tetragonal In3AgTe4 [#115] | HSE06 hybrid DFT | theoretical direct band gap 0.95 eV | bandgap calculated with spin–orbit coupling (SOC) 0.34 eV | theoretical direct band gap with SOC 0.81 eV
cubic AlIrRuHf [#216] | HSE06 hybrid DFT | theoretical direct band gap 0.64 eV | bandgap calculated with spin–orbit coupling (SOC) 0.49 eV | theoretical direct band gap with SOC 0.54 eV
orthorhombic TaGd3O7 [#63] | HSE06 hybrid DFT | theoretical direct band gap 4.90 eV | bandgap calculated with spin–orbit coupling (SOC) 4.80 eV
Cs2NiVSe4 [C2/c] | HSE06 hybrid DFT | theoretical direct band gap 1.97 eV
monoclinic Mo2MnMgN4 [#13] | HSE06 hybrid DFT | theoretical direct band gap 1.89 eV
monoclinic AuRb6H3Cl2 [#12] | r2SCAN+rVV10 | theoretical direct band gap 3.08 eV | bandgap calculated with spin–orbit coupling (SOC) 2.96 eV
orthorhombic CuLiNa2Te2 [#72] | r2SCAN meta-GGA | theoretical direct band gap 1.91 eV | bandgap calculated with spin–orbit coupling (SOC) 1.77 eV
triclinic C8H14N2O7 [#2] | HSE06 hybrid DFT | theoretical direct band gap 5.62 eV | bandgap calculated with spin–orbit coupling (SOC) 5.60 eV
tetragonal ScGe2TaO8 [#119] | HSE06 hybrid DFT | theoretical direct band gap 5.97 eV | bandgap calculated with spin–orbit coupling (SOC) 5.56 eV | theoretical direct band gap with SOC 5.86 eV
triclinic Si2C2H3Cl5 [#2] | HSE06 hybrid DFT | theoretical direct band gap 6.53 eV | bandgap calculated with spin–orbit coupling (SOC) 6.45 eV
cubic MnMg6S8 [#225] | r2SCAN meta-GGA | theoretical direct band gap 1.23 eV
tetragonal VTaK2O6 [#99] | HSE06 hybrid DFT | theoretical direct band gap 2.05 eV | bandgap calculated with spin–orbit coupling (SOC) 2.03 eV | theoretical direct band gap with SOC 2.05 eV
trigonal Cr2CaRb3Br9 [#164] | HSE06 hybrid DFT | theoretical direct band gap 1.58 eV
monoclinic In3HoNd2Te6 [#12] | HSE06 hybrid DFT (remark: 4f levels left out) | theoretical direct band gap 1.00 eV
Zn2Sn2Sb3P [C2] | HSE06 hybrid DFT | theoretical direct band gap 0.64 eV | bandgap calculated with spin–orbit coupling (SOC) 0.48 eV | theoretical direct band gap with SOC 0.49 eV
monoclinic EuKAsO4 [#11] | HSE06 hybrid DFT | theoretical direct band gap 1.95 eV
Tl2Ag2HfTe4 [C2/m] | HSE06 hybrid DFT | theoretical direct band gap 0.61 eV | bandgap calculated with spin–orbit coupling (SOC) 0.49 eV | theoretical direct band gap with SOC 0.51 eV
triclinic AgUO6As [#2] | r2SCAN meta-GGA | theoretical direct band gap 1.73 eV | bandgap calculated with spin–orbit coupling (SOC) 1.52 eV
monoclinic BiAgBaS3 [#11] | HSE06 hybrid DFT | theoretical direct band gap 1.99 eV | bandgap calculated with spin–orbit coupling (SOC) 1.36 eV | theoretical direct band gap with SOC 1.41 eV
tetragonal CrAcO4 [#141] | HSE06 hybrid DFT | theoretical direct band gap 2.29 eV | bandgap calculated with spin–orbit coupling (SOC) 2.29 eV
rhombohedral SrSn4P6O24 [#148] | HSE06 hybrid DFT | theoretical direct band gap 5.81 eV | bandgap calculated with spin–orbit coupling (SOC) 5.81 eV | theoretical direct band gap with SOC 5.81 eV
monoclinic Mg3Sr2F10 [#12] | HSE06 hybrid DFT | theoretical direct band gap 9.21 eV | bandgap calculated with spin–orbit coupling (SOC) 9.21 eV
NaLiCd2Cl6 [R3] | r2SCAN meta-GGA | theoretical direct band gap 3.78 eV
monoclinic UKRb2Se4 [#10] | r2SCAN+rVV10 | theoretical direct band gap 0.96 eV | bandgap calculated with spin–orbit coupling (SOC) 0.71 eV